DFT results

compound  symmetry  system  method  remark  result
MgAl₂Te₄  #121  -  HSE06  -  theoretical least direct gap 2.29 eV
TaZn₃  #221  spin-orbit: if heavy  the Boltzmann equation for a metal (on r2SCAN's electron-phonon coupling, with PBEsol's spin-orbit correction)  -  phonon-limited resistivity at 300 K in r2SCAN, with any correction for spin-orbit coupling 11.95 μΩ cm; phonon-limited resistivity at 300 K along the best direction in r2SCAN, with any correction for spin-orbit coupling 11.95 μΩ cm; ratio of the highest to the lowest resistivity by direction in r2SCAN, with any correction for spin-orbit coupling 1.00; mean free path of electrons at 300 K in r2SCAN, with any correction for spin-orbit coupling 14.0 nm; Drude lifetime of the electrons at 300 K in r2SCAN, with any correction for spin-orbit coupling 18.2 fs; resistivity at 300 K of a square wire 8 nm wide in r2SCAN, with any correction for spin-orbit coupling 33.5 μΩ cm
(101)-oriented Ga₂O₂NCl₅ surface  #2  -  r2SCAN+rVV10  -  surface energy 0.1 J/m2
L21 Co₂TaAl  -  -  r²SCAN  -  theoretical band gap 0.0 eV
LiPaO3  R-3c  -  r²SCAN  -  bulk modulus 131 GPa
PrBiHf2O7  P21  -  r²SCAN  4f levels left out  theoretical band gap 3.9 eV
WO₃  #165  temperature: 300  HSE06  -  lattice thermal conductivity in its best direction at 300 K by the Boltzmann equation in HSE06 8.57 W/(m K); mean lattice thermal conductivity with one isotope of each element at 300 K by the Boltzmann equation in HSE06 5.52 W/(m K); share of the heat-carrying phonons' scattering that is by four-phonon collisions at 300 K by the Boltzmann equation in HSE06 5.2 %; free path beyond which half of the heat is carried at 300 K by the Boltzmann equation in HSE06 25.6 nm; lattice thermal conductivity along a at 300 K by the Boltzmann equation in HSE06 3.81 W/(m K); lattice thermal conductivity along b at 300 K by the Boltzmann equation in HSE06 3.81 W/(m K)
AlSi₄C₄N  #26  -  r²SCAN  -  net magnetic moment 0.0 μB/atom
Zr₄RhN₂  #139  -  PBEsol  -  shear modulus 79 GPa; Young's modulus 210 GPa
Ta3Tc  P4/mmm  (101) surface  r²SCAN  -  work function 4.1 eV
Na2W2O7  Cmc21  -  DD-r2SCANH with spin-orbit coupling  -  excess of the least direct gap over the band gap by DD-r2SCANH 0.27 eV
YScTe₃Se  #2  temperature: 600, bands: hse06, carriers: electrons, doping: 19  strained cells' levels (r2SCAN, without spin-orbit coupling)  -  electrons' deformation potential 5.5 eV